compound & method & interface energy [J m⁻²] \\
\hline
CuAl2 on AlN(10-10) & DFT (r2SCAN) & 1.54 \\